[r2SCAN] orthorhombic CaRh3Si2 [No. 74]: ρ = 7.07 g/cm^3, atomization energy per atom = 5.62 eV/atom, density of states at the Fermi level = 0.34 per eV per atom
[PBE] Sc2RhPt [Fm-3m]: ρ = 9.23 g/cm^3, formation energy ΔE_cp relative to the most competing phases = 11 meV atom⁻¹, atomization energy per atom = 5.98 eV/atom, density of states at the Fermi level = 0.58 per eV per atom
[r2SCAN+rVV10] tetragonal AgMnSe2 [No. 122]: ρ = 5.42 g/cm^3, formation energy ΔE_cp relative to the most competing phases = 99 meV atom⁻¹, atomization energy per atom = 3.45 eV/atom, density of states at the Fermi level = 0.39 per eV per atom
[r2SCAN] CeCdF6 [P21/m]: ρ = 5.97 g/cm^3, formation energy ΔE_cp relative to the most competing phases = -6 meV atom⁻¹, atomization energy per atom = 4.72 eV/atom